Computed values

Formula; Symmetry; System; Method; Remark; Result
CuHPO4; R-3; (11-20) surface, ending in O over PO, O and H; DFT-r2SCAN; -; calculated E_g,surf 0.72 eV
monoclinic Ga₂O₃; -; defect pair of a vacant gallium site and a hydrogen interstitial defect; DFT-r2SCAN; "the host may rearrange around v_Ga–H_i(+1); v_Ga–H_i can rearrange into a lower defect"; metastable (0/+1) charge transition level above the VBM 0.73 eV
PbₓTi₁₋ₓO₂ (x = 0.738); P4₂/mnm; random solid solution; DFT-r2SCAN; -; "mixing enthalpy ΔH_mix 36.9 meV/atom; alloy interaction parameter 0.572 eV per shared site; density 8.36 g/cm^3; excess volume relative to Vegard's law 0.0 %"
CuMn2O4; I41/amd; (001) surface, ending in Cu over 2 O and, on the other side, ending in 2 O over 2 Mn; DFT-r2SCAN; -; "average surface energy 0.76 J/m^2; directionally averaged mean tensile surface stress f 3.0 N/m"
Lu2MoO6; I-42m; (103) surface, ending in O over O and Lu, from the bulk band edges; DFT-r2SCAN; -; EA 3.9 eV
Hf3GeO8; I-42m; Tb on Hf's site, site 2a at 0 0 0; r²SCAN with HSE06 band edges; further charges may be stable; "zero-phonon energy for electron capture at a centre of charge 0 5.63 eV; Franck–Condon shift for electron capture at charge 0 1.15 eV; ⟨ħω⟩ (e⁻ capture, initial q = 0) 48 meV; Huang–Rhys factor S (lower bound, electron capture, q = 0) 23.8; classical electron capture barrier ΔE_b (initial charge 0) 4.35 eV; emission peak energy for radiative electron capture in charge state 0 4.48 eV"
Ba2YCu5S6; C2/m; (100) surface, ending in Ba over S, from the bulk band edges; DFT-r2SCAN; -; EA 1.4 eV
LaMg11Ag; C2/m; (001) surface, ending in half a plane of MgAg over 2 Mg; DFT-r2SCAN; -; surface energy 0.9 J/m^2
yttrium molybdenum oxide Y₂MoO₆; P4₂/mnm; (001)-oriented surface, Y termination above 2 O, from the bulk band edges; DFT-r2SCAN; -; EA 1.9 eV
Hg₂GeO₄; Fddd; nitrogen-on-oxygen substitution, at the chemical potentials of the host's decomposition phases; r²SCAN+rVV10 with HSE06 band edges; -; formation energy with the Fermi level at midgap 4.20 eV
YSi₃N₅; P2₁2₁2₁; vanadium-on-yttrium substitution, at the allowed chemical potentials that minimize its formation energy; r²SCAN with HSE06 band edges; further charges may be stable; formation energy with the Fermi level at midgap 2.86 eV
C14 Laves phase Co₂Ta; -; (10-11)-oriented surface, half a layer of Ta termination above 2 Co; DFT-r2SCAN; -; workfunction 4.5 eV